We ran DFT (r2SCAN) on a Mn dopant on a Fe site in FePt₅ [P-62m] (substituted fraction x = 1/6) and found that its average DOS within approximately ±0.4 eV of the Fermi level is 0.901 states/eV per atom, its spin polarisation near the Fermi level is -13.38 %, its total spin moment per cell is 32.76 μB and its maximum spin magnetic moment on a single atom is 4.158 μB.

When a P dopant on a S site (site 3 of 3) in CdHg₂S₃ [Cc] (substituted fraction x = 1/18) is calculated with DFT (PBEsol), the substitutional energy is 1.51 eV.

When BiGaSnTe [R3m] is calculated with DFT (r2SCAN), the average DOS within approximately ±0.2 eV of the Fermi level is 0.056 states/eV per atom.

When TmPd₂Si₂ [I4/mmm] is calculated with DFT (PBEsol), the net spin moment is 0.27 μ_B/atom.

When PbSn₄STe₄ [I4/mmm] is calculated with DFT (PBEsol), the G_H is 27.43 GPa, the VRH Young's modulus is 69.12 GPa, the second-order elastic constant C11 is 85.16 GPa, the second-order elastic constant C12 is 54.36 GPa and the second-order elastic constant C13 is 5.89 GPa.

We ran r²SCAN+SOC on neutral H in an interstitial position in Y₃PtPd₂In₃ [P31m] (27-site supercell) and found that its average DOS within approximately ±0.4 eV of the Fermi level is 0.570 states/eV per atom.

We ran vdW-DF3-opt1 on La₅Ag₂Zn [I4/mcm] and found that its average DOS within approximately ±0.4 eV of the Fermi level is 1.198 states/eV per atom.

We ran hybrid DFT (HSE06) on a neutral vacancy on the Zn sublattice (site 1 of 2) in MgSnZn₂O₄ [Cm] (32-site supercell) and found that its calculated largest gap near E_F is 1.271 eV and its calculated occupied-unoccupied gap is 1.271 eV.

We ran DFT-LDA on a Se dopant on a Cl site in Rb₂AuCl [R-3m] (substituted fraction x = 1/7) and found that its substitutional energy is 3.58 eV.

We ran hybrid DFT (HSE06) on a neutral vacancy on the Ti sublattice (13-fold site) in Ti₆FeIn₂ [P-62m] (27-atom host supercell, chemical potentials taken from the elemental phases) (remark: doubtful: it includes the strain energy of another functional's geometry) and found that its ΔE_f is 1.83 eV.

When neutral Ni on the Sn site (site 2 of 2) in Ni₃Ag₃Sn₂ [Pmm2] (32-atom host supercell, chemical potentials taken from the elemental phases) is calculated with PET-OMat-S (machine-learned potential), the ΔE_f is 1.04 eV.

We ran PBEsol+D3 on a two-dimensional structure of B₇N₄P₃ [Cm] (number of layers: 1) and found that its conduction band minimum below the vacuum level is 3.11 eV.

When a neutral N interstitial in ZrTi5N6 [P4/mmm] (48-atom cell) is calculated with DFT (PBEsol), the average DOS within approximately ±0.4 eV of the Fermi level is 0.386 states/eV per atom.

We ran DFT (r2SCAN) on the FeAu₄ (001) surface [I4/mmm] (9.9 Å thick) and found that its surface energy σ is 0.96 J m-2.

When CaRh2Al2 [P4/mbm] is calculated with PET-MAD-S 1.6 (machine-learned potential), the bulk modulus is 125 GPa.

When a neutral vacancy on the Se sublattice (site 3 of 8) in In₆SSe₈ [Cm] (45-atom host supercell, chemical potentials taken from the elemental phases) is calculated with HSE06+D3(BJ) (remark: doubtful: it includes the strain energy of another functional's geometry), the ΔE_f is 1.72 eV.